Simulation summary

At the harmonic transition-state theory on rev-vdW-DF2 level, the reaction BBB(a) → B2(a) + B(a) on PtSi(011), Si termination, b < a < c axis convention (remark: this method missed its lab check on barriers; the surface itself rearranges) shows a log10 of the rate constant of the forward reaction in s⁻¹ at 200 °C of 1.2, a log10 of the rate constant of the forward reaction in s⁻¹ at 300 °C of 3.3 and a log10 of the rate constant of the forward reaction in s⁻¹ at 400 °C of 4.7.